Crystal	System	Functional	Remark	Result
isolated slab with 8 metal-atom layers built from bulk ferroelectric Pca21 ZrO$_{2}$ in the (101) orientation	P along c, 2 F⁻ adsorbed on the P+ surface and 2 F substituting for O on the P− surface per 37 Å²	one-shot HSE06 on r²SCAN+rVV10 orbitals and geometries	not checked against measurements; includes the effect of the field from its faces' net charge	slab excess energy over the bulk crystal and isolated HF and H$_{2}$O at 0 K, divided by the combined area of both faces 0.568 J/m^2; ΔE vs. bulk m-phase (P21/c) and free HF and H$_{2}$O at 0 K 226.6 meV per cation; reaction energy per pair of surface charges added to the bare film, consuming HF and releasing H$_{2}$O (negative = favorable) -2.806 eV
t-HfO$_{2}$ (001) slab in vacuum (P42/nmc, 4 cation layers)	indexing cell: 3.6 × 3.6 × 5.2 Å, surface substitution: O → 2 F, count on each face: 2 per 25 Å² cell	LDA on r²SCAN+rVV10 geometries	not checked against measurements; the film left that phase as it relaxed, and what it became depends on the search	slab excess energy over the bulk crystal and isolated HF and H$_{2}$O at 0 K, divided by the combined area of both faces -1.425 J/m^2; ΔE vs. bulk m-phase (P21/c) and free HF and H$_{2}$O at 0 K -450.7 meV per cation; reaction energy relative to the bare film per O replaced by 2 F, consuming HF and releasing H$_{2}$O (negative if favorable) -2.502 eV; vacuum-level difference ΔE$_{vac}$ between the two sides (absolute value) 0.01 eV
isolated slab with 6 metal-atom layers built from bulk ferroelectric Pca21 Hf$_{0.5}$Zr$_{0.5}$O$_{2}$ in the (001) orientation	c-axis polarization, Hf and Zr occupying alternate planes, 1×2 lateral cell, adsorbed F⁻ on the positive face and F on O sites on the negative face, each at a coverage of 3 per 53 Å²	PBEsol on r²SCAN+rVV10 geometries	not checked against measurements; includes the effect of the field from its faces' net charge; it may have no barrier to the lower form; only metastable	slab excess energy over the bulk crystal and isolated HF and H$_{2}$O at 0 K, divided by the combined area of both faces 0.480 J/m^2; ΔE vs. bulk m-phase (P21/c) and free HF and H$_{2}$O at 0 K 187.8 meV per cation